Computed values

According to HSE06 hybrid DFT, RbLaMo2O8 (P4/nnc) has a calculated band gap E_g of 5.31 eV.